Calculated properties

| Crystal | Space group | Method | Result |
|---|---|---|---|
| Ta3WN4(21-30) surface | P-6m2, hexagonal | PBEsol | surface energy γ 2.57 J/m2 |
| AgPSF2 | P2_1/c, monoclinic | HSE06 | calculated Eg^dir 4.25 eV |